Relaxed structures from a DFT study of atomic I adsorbed on Al-terminated θ-CuAl2(001) precovered with 6.8 I per nm²

They can include metastable forms and reference structures, such as a clean host or a free molecule. Learned potentials proposed many of the starting structures, and made any amorphous part.

A slab (Al64Cu24I11), relaxed in rev-vdW-DF2 with the first 48 atoms held:
99
Lattice="12.0884 0 0 0 12.0884 0 0 0 22.5" pbc="T T F"
Al 3.979 0.957 6
Al 10.023 0.957 6
Al 0.957 2.065 6
Al 7.001 2.065 6
Al 5.088 3.979 6
Al 11.132 3.979 6
Al 2.065 5.088 6
Al 8.11 5.088 6
Al 3.979 7.001 6
Al 10.023 7.001 6
Al 0.957 8.11 6
Al 7.001 8.11 6
Al 5.088 10.023 6
Al 11.132 10.023 6
Al 2.065 11.132 6
Al 8.11 11.132 6
Cu 0 0 7.218
Cu 6.044 0 7.218
Cu 3.022 3.022 7.218
Cu 9.066 3.022 7.218
Cu 0 6.044 7.218
Cu 6.044 6.044 7.218
Cu 3.022 9.066 7.218
Cu 9.066 9.066 7.218
Al 2.065 0.957 8.435
Al 8.11 0.957 8.435
Al 5.088 2.065 8.435
Al 11.132 2.065 8.435
Al 0.957 3.979 8.435
Al 7.001 3.979 8.435
Al 3.979 5.088 8.435
Al 10.023 5.088 8.435
Al 2.065 7.001 8.435
Al 8.11 7.001 8.435
Al 5.088 8.11 8.435
Al 11.132 8.11 8.435
Al 0.957 10.023 8.435
Al 7.001 10.023 8.435
Al 3.979 11.132 8.435
Al 10.023 11.132 8.435
Cu 0 0 9.653
Cu 6.044 0 9.653
Cu 3.022 3.022 9.653
Cu 9.066 3.022 9.653
Cu 0 6.044 9.653
Cu 6.044 6.044 9.653
Cu 3.022 9.066 9.653
Cu 9.066 9.066 9.653
Al 11.161 3.952 10.715
Al 8.144 5.083 10.746
Al 6.979 8.136 10.747
Al 0.898 8.158 10.713
Al 3.929 0.948 10.837
Al 5.159 3.927 10.791
Al 3.941 6.979 10.828
Al 2.051 11.139 10.802
Al 8.132 11.162 10.825
Al 10.045 0.941 10.901
Al 0.951 2.069 10.86
Al 7.062 2.054 10.921
Al 2.036 5.085 10.896
Al 10.008 6.986 10.901
Al 11.065 10.032 10.941
Al 5.096 10.061 10.867
Cu 2.982 9.11 12.049
Cu 6.021 0.101 12.148
Cu 6.134 6.074 12.091
Cu 8.976 9.009 12.143
Cu 3.01 3.036 12.157
Cu 9.092 2.968 12.176
Cu 12.086 6.049 12.153
Cu 0.017 12.029 12.16
Al 4.092 5.057 13.077
Al 5.016 8.174 13.078
Al 11.1 8.276 13.241
Al 6.966 10.154 13.214
Al 3.95 11.095 13.215
Al 2.025 0.952 13.288
Al 10.632 4.511 13.315
Al 1.584 7.505 13.275
Al 9.971 11.131 13.345
Al 8.079 0.941 13.433
Al 11.22 1.897 13.398
Al 7.752 4.64 13.447
Al 4.772 1.814 13.464
Al 1.135 4.018 13.493
Al 1.163 10.204 13.462
Al 7.574 7.489 13.61
I 5.758 3.907 15.101
I 3.501 6.968 15.098
I 5.329 10.42 15.467
I 9.591 4.916 15.635
I 10.097 9.477 15.583
I 3.257 1.434 15.752
I 11.394 1.154 15.867
I 7.705 1.106 16.022
I 1.642 10.074 16.041
I 1.182 4.581 16.069
I 7.003 7.322 16.211

A slab (Al64Cu24I11), relaxed in rev-vdW-DF2 with the first 48 atoms held:
99
Lattice="12.0884 0 0 0 12.0884 0 0 0 22.5" pbc="T T F"
Al 3.979 0.957 6
Al 10.023 0.957 6
Al 0.957 2.065 6
Al 7.001 2.065 6
Al 5.088 3.979 6
Al 11.132 3.979 6
Al 2.065 5.088 6
Al 8.11 5.088 6
Al 3.979 7.001 6
Al 10.023 7.001 6
Al 0.957 8.11 6
Al 7.001 8.11 6
Al 5.088 10.023 6
Al 11.132 10.023 6
Al 2.065 11.132 6
Al 8.11 11.132 6
Cu 0 0 7.218
Cu 6.044 0 7.218
Cu 3.022 3.022 7.218
Cu 9.066 3.022 7.218
Cu 0 6.044 7.218
Cu 6.044 6.044 7.218
Cu 3.022 9.066 7.218
Cu 9.066 9.066 7.218
Al 2.065 0.957 8.435
Al 8.11 0.957 8.435
Al 5.088 2.065 8.435
Al 11.132 2.065 8.435
Al 0.957 3.979 8.435
Al 7.001 3.979 8.435
Al 3.979 5.088 8.435
Al 10.023 5.088 8.435
Al 2.065 7.001 8.435
Al 8.11 7.001 8.435
Al 5.088 8.11 8.435
Al 11.132 8.11 8.435
Al 0.957 10.023 8.435
Al 7.001 10.023 8.435
Al 3.979 11.132 8.435
Al 10.023 11.132 8.435
Cu 0 0 9.653
Cu 6.044 0 9.653
Cu 3.022 3.022 9.653
Cu 9.066 3.022 9.653
Cu 0 6.044 9.653
Cu 6.044 6.044 9.653
Cu 3.022 9.066 9.653
Cu 9.066 9.066 9.653
Al 0.901 2.134 10.699
Al 8.164 5.137 10.701
Al 0.878 8.195 10.698
Al 8.167 11.198 10.687
Al 3.896 0.902 10.791
Al 5.161 3.941 10.79
Al 3.91 6.953 10.793
Al 5.166 9.971 10.784
Al 10.046 0.95 10.878
Al 7.034 2.056 10.877
Al 2.027 5.08 10.891
Al 10.07 6.985 10.935
Al 7.063 8.106 10.916
Al 11.078 10.046 10.932
Al 1.996 11.127 10.931
Al 11.07 3.972 10.965
Cu 6.055 0.034 12.065
Cu 9.052 2.922 12.128
Cu 3.017 3.061 12.078
Cu 6.104 6.085 12.096
Cu 3.02 9.11 12.074
Cu 12.082 5.943 12.168
Cu 9.107 8.962 12.214
Cu 12.039 12.009 12.231
Al 5.015 2.008 13.088
Al 4.108 5.012 13.106
Al 1.742 7.317 13.13
Al 4.961 7.994 13.115
Al 4.106 11.037 13.106
Al 1.651 1.343 13.197
Al 7.509 4.393 13.228
Al 7.382 10.375 13.155
Al 11.091 2.079 13.298
Al 8.032 0.962 13.437
Al 1.063 3.995 13.43
Al 11.178 8.111 13.355
Al 10.052 11.061 13.443
Al 8.112 7.011 13.485
Al 1.025 10.018 13.458
Al 10.173 5.051 13.597
I 3.458 0.736 15.13
I 5.699 3.817 15.158
I 3.385 6.77 15.2
I 5.685 9.737 15.152
I 10.129 3.139 15.678
I 11.281 6.843 15.711
I 7.241 0.807 16.003
I 1.683 3.785 16.023
I 1.704 9.944 16.027
I 10.134 10.545 15.965
I 7.571 6.913 16.087

A slab (Al64Cu24I11), relaxed in rev-vdW-DF2 with the first 48 atoms held:
99
Lattice="12.0884 0 0 0 12.0884 0 0 0 22.5" pbc="T T F"
Al 3.979 0.957 6
Al 10.023 0.957 6
Al 0.957 2.065 6
Al 7.001 2.065 6
Al 5.088 3.979 6
Al 11.132 3.979 6
Al 2.065 5.088 6
Al 8.11 5.088 6
Al 3.979 7.001 6
Al 10.023 7.001 6
Al 0.957 8.11 6
Al 7.001 8.11 6
Al 5.088 10.023 6
Al 11.132 10.023 6
Al 2.065 11.132 6
Al 8.11 11.132 6
Cu 0 0 7.218
Cu 6.044 0 7.218
Cu 3.022 3.022 7.218
Cu 9.066 3.022 7.218
Cu 0 6.044 7.218
Cu 6.044 6.044 7.218
Cu 3.022 9.066 7.218
Cu 9.066 9.066 7.218
Al 2.065 0.957 8.435
Al 8.11 0.957 8.435
Al 5.088 2.065 8.435
Al 11.132 2.065 8.435
Al 0.957 3.979 8.435
Al 7.001 3.979 8.435
Al 3.979 5.088 8.435
Al 10.023 5.088 8.435
Al 2.065 7.001 8.435
Al 8.11 7.001 8.435
Al 5.088 8.11 8.435
Al 11.132 8.11 8.435
Al 0.957 10.023 8.435
Al 7.001 10.023 8.435
Al 3.979 11.132 8.435
Al 10.023 11.132 8.435
Cu 0 0 9.653
Cu 6.044 0 9.653
Cu 3.022 3.022 9.653
Cu 9.066 3.022 9.653
Cu 0 6.044 9.653
Cu 6.044 6.044 9.653
Cu 3.022 9.066 9.653
Cu 9.066 9.066 9.653
Al 11.159 3.953 10.716
Al 8.145 5.084 10.746
Al 6.979 8.134 10.746
Al 0.895 8.162 10.711
Al 3.93 0.95 10.84
Al 5.158 3.926 10.791
Al 3.939 6.98 10.827
Al 2.051 11.14 10.802
Al 8.133 11.163 10.822
Al 10.048 0.943 10.903
Al 0.951 2.069 10.854
Al 7.062 2.054 10.921
Al 2.034 5.083 10.896
Al 10.008 6.986 10.903
Al 11.063 10.033 10.947
Al 5.097 10.061 10.865
Cu 2.982 9.111 12.047
Cu 6.022 0.101 12.146
Cu 6.131 6.072 12.092
Cu 8.974 9.007 12.144
Cu 3.008 3.035 12.156
Cu 9.092 2.968 12.176
Cu 12.083 6.048 12.152
Cu 0.019 12.03 12.162
Al 4.087 5.058 13.074
Al 5.013 8.173 13.078
Al 11.101 8.273 13.243
Al 6.966 10.153 13.21
Al 3.949 11.097 13.214
Al 2.024 0.95 13.287
Al 10.635 4.508 13.318
Al 1.586 7.502 13.268
Al 9.966 11.133 13.346
Al 8.075 0.944 13.433
Al 11.22 1.895 13.401
Al 7.75 4.637 13.449
Al 4.775 1.814 13.464
Al 1.138 4.02 13.496
Al 1.158 10.198 13.459
Al 7.569 7.489 13.611
I 5.752 3.916 15.103
I 3.497 6.972 15.101
I 5.325 10.421 15.465
I 9.586 4.915 15.634
I 10.088 9.481 15.581
I 3.258 1.435 15.75
I 11.392 1.157 15.871
I 7.7 1.112 16.02
I 1.635 10.074 16.038
I 1.176 4.584 16.07
I 6.998 7.327 16.213

A slab (Al64Cu24I11), relaxed in rev-vdW-DF2 with the first 48 atoms held:
99
Lattice="12.0884 0 0 0 12.0884 0 0 0 22.5" pbc="T T F"
Al 3.979 0.957 6
Al 10.023 0.957 6
Al 0.957 2.065 6
Al 7.001 2.065 6
Al 5.088 3.979 6
Al 11.132 3.979 6
Al 2.065 5.088 6
Al 8.11 5.088 6
Al 3.979 7.001 6
Al 10.023 7.001 6
Al 0.957 8.11 6
Al 7.001 8.11 6
Al 5.088 10.023 6
Al 11.132 10.023 6
Al 2.065 11.132 6
Al 8.11 11.132 6
Cu 0 0 7.218
Cu 6.044 0 7.218
Cu 3.022 3.022 7.218
Cu 9.066 3.022 7.218
Cu 0 6.044 7.218
Cu 6.044 6.044 7.218
Cu 3.022 9.066 7.218
Cu 9.066 9.066 7.218
Al 2.065 0.957 8.435
Al 8.11 0.957 8.435
Al 5.088 2.065 8.435
Al 11.132 2.065 8.435
Al 0.957 3.979 8.435
Al 7.001 3.979 8.435
Al 3.979 5.088 8.435
Al 10.023 5.088 8.435
Al 2.065 7.001 8.435
Al 8.11 7.001 8.435
Al 5.088 8.11 8.435
Al 11.132 8.11 8.435
Al 0.957 10.023 8.435
Al 7.001 10.023 8.435
Al 3.979 11.132 8.435
Al 10.023 11.132 8.435
Cu 0 0 9.653
Cu 6.044 0 9.653
Cu 3.022 3.022 9.653
Cu 9.066 3.022 9.653
Cu 0 6.044 9.653
Cu 6.044 6.044 9.653
Cu 3.022 9.066 9.653
Cu 9.066 9.066 9.653
Al 6.946 2.116 10.7
Al 2.143 5.171 10.699
Al 6.943 8.177 10.687
Al 2.121 11.2 10.7
Al 9.95 0.919 10.79
Al 11.201 3.931 10.793
Al 9.946 6.949 10.785
Al 11.215 9.968 10.791
Al 0.996 2.059 10.891
Al 5.039 3.965 10.933
Al 8.048 5.084 10.917
Al 4.031 7.023 10.932
Al 1.026 8.104 10.93
Al 5.064 10.017 10.878
Al 8.077 11.122 10.878
Al 4.04 0.951 10.966
Cu 0.006 0.039 12.078
Cu 9.007 3.063 12.095
Cu 0.004 6.087 12.075
Cu 9.057 9.101 12.065
Cu 6.059 11.989 12.127
Cu 3.029 2.923 12.169
Cu 6.004 5.941 12.213
Cu 3.071 8.988 12.231
Al 11.002 1.989 13.107
Al 1.291 4.303 13.141
Al 10.151 4.972 13.114
Al 11.007 8.014 13.106
Al 10.096 11.075 13.089
Al 7.606 1.369 13.225
Al 7.733 7.352 13.153
Al 1.374 10.412 13.199
Al 4.021 11.147 13.298
Al 1.96 0.975 13.43
Al 3.939 5.091 13.36
Al 5.064 8.045 13.438
Al 7.081 10.028 13.437
Al 6.996 3.987 13.484
Al 2.001 6.999 13.459
Al 4.941 2.03 13.594
I 11.652 9.803 15.13
I 9.412 0.797 15.161
I 11.727 3.748 15.2
I 9.426 6.714 15.152
I 4.983 0.121 15.677
I 3.826 3.821 15.714
I 1.341 0.763 16.023
I 1.318 6.925 16.027
I 4.977 7.524 15.96
I 7.87 9.873 16.004
I 7.536 3.893 16.086

A slab (Al64Cu24I11), relaxed in rev-vdW-DF2 with the first 48 atoms held:
99
Lattice="12.0884 0 0 0 12.0884 0 0 0 22.5" pbc="T T F"
Al 3.979 0.957 6
Al 10.023 0.957 6
Al 0.957 2.065 6
Al 7.001 2.065 6
Al 5.088 3.979 6
Al 11.132 3.979 6
Al 2.065 5.088 6
Al 8.11 5.088 6
Al 3.979 7.001 6
Al 10.023 7.001 6
Al 0.957 8.11 6
Al 7.001 8.11 6
Al 5.088 10.023 6
Al 11.132 10.023 6
Al 2.065 11.132 6
Al 8.11 11.132 6
Cu 0 0 7.218
Cu 6.044 0 7.218
Cu 3.022 3.022 7.218
Cu 9.066 3.022 7.218
Cu 0 6.044 7.218
Cu 6.044 6.044 7.218
Cu 3.022 9.066 7.218
Cu 9.066 9.066 7.218
Al 2.065 0.957 8.435
Al 8.11 0.957 8.435
Al 5.088 2.065 8.435
Al 11.132 2.065 8.435
Al 0.957 3.979 8.435
Al 7.001 3.979 8.435
Al 3.979 5.088 8.435
Al 10.023 5.088 8.435
Al 2.065 7.001 8.435
Al 8.11 7.001 8.435
Al 5.088 8.11 8.435
Al 11.132 8.11 8.435
Al 0.957 10.023 8.435
Al 7.001 10.023 8.435
Al 3.979 11.132 8.435
Al 10.023 11.132 8.435
Cu 0 0 9.653
Cu 6.044 0 9.653
Cu 3.022 3.022 9.653
Cu 9.066 3.022 9.653
Cu 0 6.044 9.653
Cu 6.044 6.044 9.653
Cu 3.022 9.066 9.653
Cu 9.066 9.066 9.653
Al 6.974 2.094 10.714
Al 11.181 3.92 10.713
Al 11.157 10.001 10.747
Al 8.105 11.166 10.747
Al 2.073 5.073 10.802
Al 3.971 6.952 10.837
Al 10.001 6.963 10.827
Al 6.949 8.181 10.792
Al 2.096 11.153 10.825
Al 10.008 0.942 10.902
Al 3.963 0.979 10.9
Al 0.966 1.999 10.942
Al 5.091 3.973 10.86
Al 8.106 5.058 10.895
Al 0.994 8.119 10.866
Al 5.076 10.084 10.922
Cu 0.045 6.003 12.049
Cu 3.123 9.043 12.148
Cu 9.095 9.156 12.091
Cu 12.031 11.998 12.143
Cu 5.99 0.026 12.176
Cu 2.963 3.039 12.16
Cu 9.07 3.02 12.153
Cu 6.057 6.031 12.157
Al 8.08 7.112 13.076
Al 11.195 8.038 13.078
Al 11.297 2.034 13.239
Al 2.03 6.972 13.216
Al 1.087 9.988 13.214
Al 2.063 0.903 13.345
Al 7.53 1.57 13.315
Al 10.527 4.606 13.276
Al 3.974 5.047 13.288
Al 4.916 2.154 13.4
Al 7.661 10.774 13.449
Al 3.963 11.101 13.433
Al 1.139 4.185 13.461
Al 7.04 4.16 13.494
Al 4.836 7.795 13.465
Al 10.512 10.595 13.612
I 9.991 6.523 15.1
I 6.931 8.779 15.102
I 1.354 8.351 15.467
I 7.942 0.524 15.632
I 0.408 1.031 15.582
I 4.457 6.279 15.752
I 4.176 2.327 15.87
I 1.01 4.663 16.04
I 4.129 10.726 16.021
I 7.603 4.202 16.07
I 10.344 10.024 16.213

A slab (Al64Cu24I10), relaxed in rev-vdW-DF2 with the first 48 atoms held:
98
Lattice="12.0884 0 0 0 12.0884 0 0 0 22.5" pbc="T T F"
Al 3.979 0.957 6
Al 10.023 0.957 6
Al 0.957 2.065 6
Al 7.001 2.065 6
Al 5.088 3.979 6
Al 11.132 3.979 6
Al 2.065 5.088 6
Al 8.11 5.088 6
Al 3.979 7.001 6
Al 10.023 7.001 6
Al 0.957 8.11 6
Al 7.001 8.11 6
Al 5.088 10.023 6
Al 11.132 10.023 6
Al 2.065 11.132 6
Al 8.11 11.132 6
Cu 0 0 7.218
Cu 6.044 0 7.218
Cu 3.022 3.022 7.218
Cu 9.066 3.022 7.218
Cu 0 6.044 7.218
Cu 6.044 6.044 7.218
Cu 3.022 9.066 7.218
Cu 9.066 9.066 7.218
Al 2.065 0.957 8.435
Al 8.11 0.957 8.435
Al 5.088 2.065 8.435
Al 11.132 2.065 8.435
Al 0.957 3.979 8.435
Al 7.001 3.979 8.435
Al 3.979 5.088 8.435
Al 10.023 5.088 8.435
Al 2.065 7.001 8.435
Al 8.11 7.001 8.435
Al 5.088 8.11 8.435
Al 11.132 8.11 8.435
Al 0.957 10.023 8.435
Al 7.001 10.023 8.435
Al 3.979 11.132 8.435
Al 10.023 11.132 8.435
Cu 0 0 9.653
Cu 6.044 0 9.653
Cu 3.022 3.022 9.653
Cu 9.066 3.022 9.653
Cu 0 6.044 9.653
Cu 6.044 6.044 9.653
Cu 3.022 9.066 9.653
Cu 9.066 9.066 9.653
Al 8.118 5.092 10.711
Al 10.048 7.022 10.728
Al 5.098 10.029 10.745
Al 3.972 0.938 10.841
Al 0.957 2.063 10.809
Al 5.192 3.947 10.789
Al 11.156 3.934 10.779
Al 3.938 6.997 10.84
Al 0.901 8.077 10.773
Al 6.987 8.154 10.774
Al 2.084 11.136 10.756
Al 10.072 0.936 10.883
Al 7.059 2.082 10.879
Al 2.027 5.074 10.916
Al 11.125 9.98 10.879
Al 8.122 11.138 10.877
Cu 6.061 0.07 12.088
Cu 3.108 3.052 12.127
Cu 6.12 6.173 12.104
Cu 2.871 9.078 12.098
Cu 0.111 11.967 12.115
Cu 9.152 3.015 12.166
Cu 12.045 5.89 12.22
Cu 8.99 9.047 12.215
Al 4.062 5.143 13.002
Al 2.183 0.973 13.114
Al 4.987 8.305 13.082
Al 8.176 0.884 13.164
Al 5.109 2.068 13.245
Al 4.136 11.079 13.201
Al 10.118 11.141 13.224
Al 11.254 1.825 13.308
Al 1.159 3.833 13.448
Al 7.995 4.957 13.358
Al 10.049 6.996 13.37
Al 6.954 10.249 13.371
Al 1.301 7.565 13.458
Al 1.505 10.479 13.621
Al 10.603 4.368 13.706
Al 7.48 7.596 13.701
I 6.394 3.7 15.088
I 3.485 6.839 15.113
I 11.369 8.1 15.379
I 4.073 0.986 15.52
I 11.066 0.501 15.654
I 7.482 11.413 15.717
I 1.679 3.855 16.002
I 9.998 4.342 16.232
I 2.104 10.174 16.179
I 7.262 7.507 16.282
